crystal	space group	case	method	remark	result
rhombohedral sodium yttrium sulfide (NaYS₂)	R-3m	-	PET-OMAD-S (machine-learned potential)	-	mean phonon thermal conductivity κph at a temperature of 300 K 4.473 W/m-K; in-plane (⊥ c) lattice thermal conductivity at 300 K 5.574 W/m-K; c-axis phonon thermal conductivity κph at T = 300 K 2.269 W/m-K; orientation-averaged phonon thermal conductivity at 300 K for isotopically pure material 4.486 W/m-K
monoclinic silver barium bromide (AgBa₂Br₅)	C2/c	at the lattice parameters of AgPb₂Br₅	M06-SX	-	calculated minimum direct band gap 4.003 eV
monoclinic Ag₂AlGaSe₂Te₂	C2	-	GGA-PBEsol	-	formation energy -0.36 eV per atom
orthorhombic AgAuCuVTe₄	P222	-	DFT-LDA	doubtful	electron band mass 1.28 m0
monoclinic Ta₄Nb₂C₅N	Cm	-	HISS	-	electronic density of states near the Fermi level (within about 0.4 eV) 0.491 states/eV per atom; energy relative to the composition-weighted average of Ta₂NbN₃ and Ta₂NbC₃ in their Amm2 forms 0.819 meV/atom
rhombohedral rubidium iridium selenide (RbIrSe₂)	R3m	-	HSE	-	calculated energy gap 1.96 eV
ZrNi2As2	I4/mmm	-	PBEsol+DMFT	-	largest persistent d-electron local moment in the paramagnet 0.040 μ_B; largest instantaneous d-shell moment m_inst 0.965 μ_B; mass enhancement m*/m 1.156
tetragonal intermetallic CaMgZn₂Al	I-4m2	(001) in-plane biaxial strain of +1.5%, no out-of-plane cell relaxation	r²SCAN	-	lowest optical phonon frequency at Γ (imaginary shown as negative) 102.0 cm-1
rhombohedral indium scandium nitride (In₂Sc₃N₅)	R3m	-	HSE	-	calculated energy gap 2.45 eV
monoclinic Sr₃Ca₃CoCu₂Al₃	Cm	under an applied pressure of 0.5 GPa	r²SCAN	-	electronic density of states near the Fermi level (within about 0.4 eV) 0.842 states/eV per atom
Li3TaSSe3	R3m	-	PET-MAD-S 1.6+D3(BJ) (machine-learned potential)	-	volume per atom 28.4 A^3/atom
orthorhombic B₂S₃	Cmc2₁	uniaxial strain ε = -0.5% along [100]	r²SCAN	-	ΔE vs. the undeformed cell 0.199 meV/atom; applied uniaxial stress (σ > 0 for tension) -0.892 GPa